Calculated properties

free pair of neutral carbon and zirconium atoms, lowest state identified, spin-unrestricted SCF by scalar-relativistic ωB97M-V (remark: unlike r2SCAN's) → net number of unpaired spins (0.35 Å apart) 2, net number of unpaired spins (0.5 Å apart) 2, net number of unpaired spins (0.6 Å apart) 2, net number of unpaired spins (1 Å apart) 0.00
free pair of neutral molybdenum and barium atoms, lowest state identified, spin-unrestricted SCF by scalar-relativistic LDA (remark: unlike r2SCAN's) → net number of unpaired spins (1.5 Å apart) 2, net number of unpaired spins (1.6 Å apart) 2, net number of unpaired spins (1.8 Å apart) 2, net number of unpaired spins (2 Å apart) 2, net number of unpaired spins (2.2 Å apart) 2
free pair of neutral chromium and palladium atoms, lowest state identified, spin-unrestricted SCF by scalar-relativistic LDA (remark: unlike r2SCAN's) → net number of unpaired spins (1.4 Å apart) 2
free pair of neutral barium and lutetium atoms, lowest state identified, spin-unrestricted SCF by scalar-relativistic CCSD(T) (remark: unlike r2SCAN's) → net number of unpaired spins (1.4 Å apart) 3, net number of unpaired spins (1.5 Å apart) 3, net number of unpaired spins (2.6 Å apart) 1
free pair of neutral sulfur and niobium atoms, lowest state identified, spin-unrestricted SCF by scalar-relativistic PBE0 (remark: unlike r2SCAN's) → net number of unpaired spins (1.2 Å apart) 3
free pair of neutral sulfur and titanium atoms, lowest state identified, spin-unrestricted SCF by scalar-relativistic LDA (remark: unlike r2SCAN's) → net number of unpaired spins (1.6 Å apart) 0.00
free pair of neutral xenon and osmium atoms, lowest state identified, spin-unrestricted SCF by scalar-relativistic MP2 (remark: unlike r2SCAN's) → net number of unpaired spins (1.2 Å apart) 0.00
free pair of neutral nitrogen and scandium atoms, lowest state identified, spin-unrestricted SCF by scalar-relativistic CCSD(T) (remark: unlike r2SCAN's) → net number of unpaired spins (0.125 Å apart) 2, net number of unpaired spins (0.15 Å apart) 2, net number of unpaired spins (0.2 Å apart) 2, net number of unpaired spins (0.25 Å apart) 2, net number of unpaired spins (0.3 Å apart) 2, net number of unpaired spins (0.35 Å apart) 2